{"formula": "bare θ-TaN(0001), ending in Ta", "case": "ordered monolayer of the carboxylic acid C7H6O2 (R-COOH → RCOO* + ½ H2, R = phenyl), 4.48 molecules per nm², 2 per cell", "xc": "rev-vdW-DF2", "remark": "a carboxylate has bent over, and binds through its carbon too; a packing with broken molecules is lower, so the layer may not last", "mean number of bonds to the surface [per molecule]": 8, "mean bond length from the molecule's C to the surface's Ta [Å]": 2.41, "mean bond length from the molecule's O to the surface's Ta [Å]": 2.29}
{"formula": "gas-phase process TiCl₄(AsH₃)⁻ → TiCl₄⁻ + AsH₃ (parent anion made up of loosely bound fragments)", "xc": "ωB97M-V//ωB97X-D3(BJ)", "remark": "not checked against measurements; unsure, as CCSD(T) disagrees", "dissociation energy at 0 K [eV]": 0.14}
{"formula": "theta-Al₂O₃", "case": "Ga at the Al position next to Si at the Al position, charge 0, spin 1/2, on the Al site with 4 O at a mean 1.77 Å and the Al site with 4 O at a mean 1.77 Å, about C1 symmetry, nucleus: O with 2 Al at 1.82 to 1.83 Å and 1 Ga at 1.84 Å, 3.34 Å from the atom with the most spin", "xc": "DFT-HSE06", "remark": "this charge is never the stable one", "principal ¹⁷O hyperfine value (smallest in size) [MHz]": -77.3, "principal ¹⁷O hyperfine value (middle in size) [MHz]": -77.6, "principal ¹⁷O hyperfine value (largest in size) [MHz]": -103, "core-polarization part of the isotropic ¹⁷O hyperfine coupling [MHz]": 5.64}
{"formula": "transition state of the gas-phase ligand exchange Ir(acac)(CO)2 + TiCl4 → IrCl(CO)2 + Ti(acac)Cl3", "case": "singlet path, step 1 of 2; acac: acetylacetonate", "xc": "ωB97X-D3(BJ)", "Ti-O distance (bond that the reaction forms) [Å]": 2.01, "Ti-O Mayer bond order (bond that the reaction forms)": 0.43}
{"formula": "gas-phase formation of Al(CH₃CH₂O)(CH₃)₂ and CH₄ from Al(CH₃)₃ and CH₃CH₂OH by protonolysis", "xc": "transition-state theory with Eckart tunneling on CCSD(T)//ωB97X-D3(BJ)", "remark": "the same calculation in ωB97M-V missed its lab check on rates; overstated, as the saddle lies below the reactants", "log10 of the rate constant in cm³ molecule⁻¹ s⁻¹ (100 °C, high-pressure limit)": -12.4, "log10 of the rate constant in cm³ molecule⁻¹ s⁻¹ (200 °C, high-pressure limit)": -12.8, "log10 of the rate constant in cm³ molecule⁻¹ s⁻¹ (300 °C, high-pressure limit)": -13.1, "log10 of the rate constant in cm³ molecule⁻¹ s⁻¹ (400 °C, high-pressure limit)": -13.2}
{"formula": "slab model of the monoclinic HfO₂ (-111) surface (P21/c, free-standing, 6 cation layers)", "case": "2×1 cell, bare, doped with 2 La for Hf and 1 O vacancy per 87 Å² cell, dopants in the second cation layer", "xc": "LDA on r2SCAN+rVV10 geometries", "remark": "the same calculation in r2SCAN+rVV10 missed its lab check", "segregation energy from the film's middle (negative if favorable) [eV per La]": -0.213}
{"formula": "aqueous reaction of water with the ScN model cluster ScCl₂(H₂O)-NHSc(OH)₂(H₂O) that breaks the Sc–N bond", "case": "3 further explicit waters, in pure water, hydrolysis", "xc": "LC-ωPBE-D3(BJ)/SMD//B3LYP-D4", "remark": "this method missed its lab check; the change with temperature is unreliable; the metal has fewer neighbors than in many solids, so may react far more easily than its film; the metal may hold too few waters; ωB97M-V's barriers on metals are below measured ones; forms with a further bridge, which can be much lower, were left out", "log10 of the Eyring rate per bond in s⁻¹ (80 °C, in pure water)": 3.2, "log10 of the Eyring rate per bond in s⁻¹ (160 °C, in pure water)": 4.8}
{"formula": "pristine p(2×2)-reconstructed Ge(100) with buckled dimers", "case": "C atom (bonded to 3 H and N; one of 6 alike) of intact adsorbed ZrCp(NMe2)3, coverage 0.78 per nm²", "xc": "PBEsol ΔSCF on r2SCAN+rVV10 geometries", "remark": "its lab check passed, but had no case like this", "core-level C 1s binding energy (from the vacuum level of the adsorbate-free surface, calibrated to one measured line) [eV]": 290.61}
{"formula": "TiN(111)/orthorhombic Hf₀.₅Zr₀.₅O₂/TiN(111) stack with 5.6 additional O atoms per nm²", "case": "Ti atom (bonded to 3 N at 1.98 to 2.11 Å, 2 O at 2.15 to 2.17 Å and 1 Cl at 2.35 Å; bonded to the added Cl; in the electrode's outer plane that the polarization points towards) at Cl on O's site (1.5 Å into the orthorhombic Hf0.5Zr0.5O2 from the electrode's outer plane that the polarization points towards) in a stack", "xc": "PBEsol ΔSCF on r2SCAN geometries", "remark": "atoms' shifts narrowly missed their lab check; one small model of the interface; the oxide has a head-to-head domain wall", "core-level Ti 2p3/2 binding energy (from the Fermi level, calibrated to one measured line) [eV]": 455.04, "core-level Ti 2p binding-energy shift (relative to the mean line inside the electrode without the defect) [eV]": -0.56, "initial-state part of the Ti 2p shift (relative to the mean line inside the electrode without the defect) [eV]": -0.44, "final-state (screening) part of the Ti 2p shift (relative to the mean line inside the electrode without the defect) [eV]": -0.12}
{"formula": "zinc-blende SiGe", "sg": "F-43m, no. 216", "case": "Co interstitial, an ordered alloy, charge 0, spin 3/2, about Td symmetry, nucleus: Si with 4 Ge at 2.41 to 2.44 Å and 1 Co at 2.44 Å, 2.44 Å from the atom with the most spin, mean of 4 alike", "xc": "DD-PBE0 on HSE06 geometries", "net spin on the atom (in its Voronoi cell) [electrons]": 0.048}
{"formula": "bcc-W Σ19 (116)[1-10] symmetric tilt grain boundary containing B", "case": "interstitial, 1.62 solute atoms per nm²", "xc": "r2SCAN + Landauer transport", "remark": "this method missed its lab check on pure metals' clean boundaries; the functionals differ widely on the added resistance; may not be converged", "specific resistance added to the clean boundary's [fΩ m²]": -0.15, "specific resistance [fΩ m²]": 1.15, "mean electron reflection probability [%]": 50.2, "Landauer conductance per area [×10¹⁵ S/m²]": 0.4372}
{"formula": "orthorhombic Ru₂Si", "sg": "Pnma, no. 62", "case": "freestanding 0.8 nm thick membrane with (010) surface orientation, made, 4 atomic layers", "xc": "RPBE on rescaled r2SCAN geometries", "remark": "not checked against measurements", "excess energy over the bulk crystal (0 K) [eV/atom]": 0.417, "excess energy per nominal surface area (0 K) [J/m²]": 2.02}
{"formula": "(0001) surface of β-Si₃N₄ with OH and NH coverages of 6.0 and 6.0 nm⁻²", "case": "ordered monolayer of the aminosilane C11H19NSi (O-H* + R-SiMe2(NMe2) → O-SiMe2R* + HNMe2, R = benzyl), 2 molecules per nm², 1 per cell", "xc": "optB88-vdW on rev-vdW-DF2 geometries", "remark": "not checked against measurements; the uncoated surface has a lower, rebuilt form", "reaction energy per molecule (from the uncoated surface and the gas, negative if favourable) [eV]": -1.40}
{"formula": "the reaction Ti(N(CH3)2)3(Cp)* → Ti(cyclo[CCHCHCHCH])(N(CH3)2)3* + H* on Si-terminated C54-TiSi2(111)", "xc": "harmonic transition-state theory on RPBE//rev-vdW-DF2", "remark": "the reactant is unbound in this method, so this means little", "log10 of the forward rate constant in s⁻¹ (200 °C)": -0.4, "log10 of the forward rate constant in s⁻¹ (300 °C)": 1.9, "log10 of the forward rate constant in s⁻¹ (400 °C)": 3.5}
{"formula": "AlN", "case": "Au interstitial, charge +1, no free-carrier scattering, averaged over directions", "xc": "r2SCAN + T-matrix and Boltzmann transport", "remark": "this method missed its lab check on dopants that give free carriers; the defect's scattering is probably a little low; rough, as an atom is too loosely held to be harmonic", "threshold defect concentration (lowering the lattice thermal conductivity at 300 K by 10%) [cm⁻³]": 1.7e+18, "threshold defect concentration (lowering the lattice thermal conductivity at 300 K by 50%) [cm⁻³]": 2.6e+19}
{"formula": "intermediate of the gas-phase ligand exchange Cu(dmap)2 + AlH(CH3)2 → CuH(dmap) + Al(dmap)(CH3)2", "case": "doublet, with both the old and the new bonds; dmap: 1-dimethylamino-2-propoxide", "xc": "PBE0-D3(BJ)//ωB97X-D3(BJ)", "remark": "not checked against measurements", "enthalpy at 298 K relative to the separated reactants [kJ/mol]": -178.2}
{"formula": "substitutional Co on Al sites at the NiAl(110)/TaN(0001) interface (WC-type TaN, Ta-terminated)", "case": "one solute atom per 1.51 nm², matched at 13:20 surface cells, rotated by 16.1°, TaN strained by 1.5% and -0.6%", "xc": "DFT-r2SCAN", "remark": "not checked against measurements; an idealized interface, with no sites tried inside the TaN; the host has moments that may be an artifact; its electronic state is unsure; the conductor would break within itself first", "free-surface segregation energy from a substitutional site in bulk NiAl (negative if bound) (solute on the NiAl fracture surface) [eV]": 0.00}
{"formula": "P on Si's site with added H near the interface of nitrided SiO2 on the polar faces of 4H-SiC", "case": "3.3 Å into the 4H-SiC from interface 1, the Si face, (0001), of 4H-SiC against nitrided SiO2", "xc": "DFT-r2SCAN", "remark": "one site in one model; the passivant doesn't stay bonded at the defect; the same calculation in HSE06 missed its lab check", "transition level above valence band of 4H-SiC (+1/0) [eV]": 1.16}
{"formula": "O-adsorbed Au(111) (θ = 10.3 O/nm², initially adsorbate-free surface)", "case": "reaction 1/2 O2(g) → O(surface), 0.87 nm² cell", "xc": "RPBE//r2SCAN+rVV10", "remark": "r2SCAN+rVV10 missed its lab check; a rebuilt layer, which a real surface needn't reach", "mean reaction energy (from zero up to this coverage) [eV]": 0.19, "mean reaction energy (from 6.9 per nm² up to this coverage) [eV]": 0.07}
{"formula": "amorphous ternary oxide containing indium and zinc in a mole ratio of 1 to 2", "case": "Zn atom (bonded to 4 O; 2.95 Å from the defect) at an O vacancy with one H 2.9 Å away (charge -1; as H on metal; the missing O was bonded to 4 Zn; the metals nearest to the vacant site are Zn at 1.5 Å, Zn at 1.6 Å, Zn at 1.8 Å, Zn at 2.3 Å and Zn at 3.2 Å)", "xc": "HSE06 on r2SCAN geometries", "remark": "such values missed their lab check; a learned potential made the glass; it may ionize in a larger cell; metals trap two of the electrons, and in HSE06 such forms are almost never as stable as charge +1", "quadrupole coupling C_Q of ⁶⁷Zn [MHz]": 14.2}
{"formula": "ZnTe", "case": "C at the Te position, charge -2, no free-carrier scattering, 1e20 defects/cm³", "xc": "PBEsol (partly with r2SCAN force constants) + T-matrix and Boltzmann transport", "remark": "the same calculation in r2SCAN missed its lab check on dopants that give free carriers; the defect's scattering is probably a little low", "mean phonon-defect scattering rate (0.5 THz) [ns⁻¹]": 0.16, "mean phonon-defect scattering rate (1 THz) [ns⁻¹]": 3.1, "mean phonon-defect scattering rate (1.5 THz) [ns⁻¹]": 40, "mean phonon-defect scattering rate (2 THz) [ns⁻¹]": 87}
{"formula": "4H-SiC", "case": "Mg at the Si position next to O at the C position, in its lowest form at each charge", "xc": "DFT-HSE06", "remark": "not checked against measurements", "transition level above valence band (0/-1) [eV]": 2.99, "pressure coefficient of the transition level's height above the valence band (0/-1) [meV/GPa]": 19, "pressure coefficient of the transition level's depth below the conduction band (0/-1) [meV/GPa]": -17}
{"formula": "the reaction SiHCl3* → SiCl3* + H* on Ni/Si-terminated NiSi(111) precovered with 1.9 Me-amd per nm²", "case": "1.54 nm² cell, Me-amd: N,N'-dimethylacetamidinate", "xc": "optB88-vdW//rev-vdW-DF2", "remark": "the same calculation in rev-vdW-DF2 missed its lab check on clean surfaces' barriers; the layer rearranges into a higher form than its reference, and a lower one may exist; the search may have missed a lower arrangement of the layer", "activation barrier from the adsorbed reactant [eV]": 0.60}
{"formula": "amorphous ternary oxide containing gallium and zinc in a mole ratio of 1 to 2", "case": "Zn atom (neighbours O at 1.92, 1.95 and 2.06 Å; H at 1.59 Å; nearest metal Zn at 2.82 Å; 1.59 Å from the defect) at interstitial H (charge -1; as H on metal; nearest metals Zn at 1.6 Å, Zn at 1.7 Å, Ga at 2.5 Å, Zn at 2.9 Å and Zn at 2.9 Å)", "xc": "HSE06 ΔSCF on r2SCAN geometries", "remark": "not checked against measurements; a learned potential made the glass; usually not the lowest form at this charge; includes a lasting rearrangement of the glass; without the cell's charged background, about 0.2 eV higher per unit of positive charge", "core-level Zn 2p binding-energy shift (relative to its element's mean in the defect-free film) [eV]": -0.24}
{"formula": "amorphous ternary oxide containing indium and gallium in a mole ratio of 1 to 2", "case": "O atom (bonded to 1 In and 2 Ga at 1.81 to 2.21 Å), defect-free, quenched sample 3", "xc": "HSE06 on r2SCAN geometries", "remark": "such values missed their lab check; a learned potential made the glass", "quadrupole coupling C_Q of ¹⁷O [MHz]": -4.87}
{"formula": "BP (F-43m) with C on 1.56% of the P sites (6.7×10²⁰ cm⁻³)", "case": "periodic array of neutral dopants, at the undoped r2SCAN lattice, no spin-orbit coupling", "xc": "HSE06 on r2SCAN geometries", "remark": "this method missed its lab check", "optical effective mass (undoped host with as many holes in rigid bands) [m_e]": 0.398, "unscreened plasma energy (undoped host with as many holes in rigid bands) [eV]": 1.52}
{"formula": "aqueous conversion of [Co(C5H7O2)2(H2O)2] (octahedral, quartet, ligand bound by 4 carbonyl O) to [Co(C5H7O2)2] (tetrahedral, quartet, ligand bound by 4 carbonyl O)", "case": "balanced by liquid water; ligand, in any protonation state: acetylacetonate", "xc": "ωB97M-V/SMD//B3LYP-D4 with no outer waters", "remark": "not checked against measurements", "standard Gibbs energy change at 25 °C [kJ/mol]": 15.0}
{"formula": "free-standing Hf₀.₅Zr₀.₅O₂ slab (parent phase: polar orthorhombic Pca21, orientation: (010), cation layers: 3)", "case": "polar axis c, Hf and Zr in alternate planes, bare", "xc": "r2SCAN+rVV10", "remark": "not checked against measurements; it may have no barrier to the lower form; only metastable", "magnitude of the difference between its faces' vacuum levels [eV]": 0.21}
{"formula": "(0001)-oriented wurtzite Al₀.₈₆B₀.₁₄N between short-circuited nitrogen-terminated VN(111) electrodes", "case": "8 cation planes thick, ordered alloy with zigzag chains of the rarer cation, rock-salt VN strained to fit the film, single domain, planes counted from the interface that the polarization points away from", "xc": "r2SCAN+rVV10", "remark": "not checked against measurements; an electrode reconstructed; an interface reacted", "density of states at the Fermi level in cation plane 1 [per eV per cation]": 0.0039, "density of states at the Fermi level in cation plane 2 [per eV per cation]": 0.00023, "density of states at the Fermi level in cation plane 3 [per eV per cation]": 2.2e-05, "density of states at the Fermi level in cation plane 4 [per eV per cation]": 4.3e-06, "density of states at the Fermi level in cation plane 5 [per eV per cation]": 1.3e-05, "density of states at the Fermi level in cation plane 6 [per eV per cation]": 0.00011}
{"formula": "amorphous ternary oxide containing indium and gallium in a mole ratio of 3 to 1", "case": "O atom (bonded to 3 In and 1 Ga; 3.58 Å from the defect) at an O vacancy holding one H (charge -1; as H on metal; the missing O was bonded to 3 In and 1 Ga; nearest metals In at 1.9 Å, In at 2.0 Å, Ga at 2.1 Å, In at 2.7 Å and Ga at 3.7 Å)", "xc": "DFT-r2SCAN", "remark": "such values missed their lab check; a learned potential made the glass; it may ionize in a larger cell; metals trap two of the electrons, and in HSE06 such forms are almost never as stable as charge +1", "quadrupole coupling C_Q of ¹⁷O [MHz]": 1.61, "field-gradient asymmetry η": 0.29}
{"formula": "pristine cobalt (0001) substrate", "case": "Si atom (in Cl3Si; bonded to 3 Cl, and to 3 Co of the surface) of the adsorbed product of the step SiCl4 → SiCl3* + Cl*, coverage 1.19 per nm²", "xc": "PBEsol ΔSCF on r2SCAN+rVV10 geometries", "remark": "its lab check passed, but had no case like this; the product may have lower forms", "core-level Si 2p3/2 binding energy (from the Fermi level, calibrated to one measured line) [eV]": 101.30}
{"formula": "Bi_4 cluster on 1L-WS₂", "case": "unreacted with the surface", "xc": "HSE06+D3(BJ)//r2SCAN+rVV10", "remark": "the same calculation in r2SCAN+rVV10 missed its lab check", "energy of the heaped or upright form less the flat-lying form [eV]": -1.50}